First-principles data

Task: estimate the r2SCAN result for F<sub>6</sub>KNpRb<sub>2</sub> (space group P2<sub>1</sub>/c, No. 14).
Answer: total magnetic moment per atom 0.40 μ_B/atom